Calculated properties

| compound | symmetry | functional | remark | magnetization M [μB per atom] |
|---|---|---|---|---|
| Ag16ZrSi7S24 | P1 | r2SCANh | - | 0.00 |
| SmCoC2 | #9 | r2SCAN+rVV10 | 4f moments left out; the magnetic order is undecided | 0.00 |
| Ca4MgN | #63 | r2SCAN+rVV10 | the magnetic order is undecided | 0.05 |
| Ca3Pd2 | #148 | BEEF-vdW | - | 0.00 |
| CaIrZn2 | #62 | DFT (r2SCAN) | - | 0.00 |
| Hf2Rh3In2 | #160 | DFT (r2SCAN) | - | 0.00 |
| Ta5S2 | I4/mmm | rev-vdW-DF2 | - | 0.00 |
| CdAlBiTe | #160 | HSE06+D3 | - | 0.00 |
| ordered Hf0.875Zr0.125O2 | #2 | DFT (r2SCAN) | - | 0.00 |
| ordered Sr0.25Ca0.75O | #65 | DFT (r2SCAN) | - | 0.00 |
| YbY15Pt16P16 | #42 | DFT (r2SCAN) | the magnetic order is undecided | 0.00 |
| AuO | #12 | r2SCAN+rVV10 | - | 0.00 |
| Hg2BeTe3 | #9 | DFT (r2SCAN) | - | 0.00 |
| CaH(BH4) | #31 | DFT (r2SCAN) | - | 0.00 |
| BaAl2Se4 | #66 | DFT (r2SCAN) | - | 0.00 |
| CsSiTe3 | #9 | DFT (r2SCAN) | - | 0.00 |
| TlSnPS4 | #33 | HSEsol | - | 0.00 |
| Sc2SiAs | Cmcm | DFT (r2SCAN) | - | 0.00 |
| GdAgSe2 | R-3m | DFT (r2SCAN) | - | 0.00 |
| Cu16Zn8Sn7CS32 | #8 | r2SCANh | - | 0.00 |
| CsDyCdSe3 | #63 | hybrid DFT (HSE06) | 4f moments left out | 0.00 |
| Ti3Ru4Si | #123 | DFT (r2SCAN) | - | 0.00 |
| Sr5Sn2Bi | #140 | DFT (PBEsol) | the magnetic order is undecided | 0.04 |
| Ti5Zn2Al | #139 | DFT (r2SCAN) | the magnetic order is undecided | 0.29 |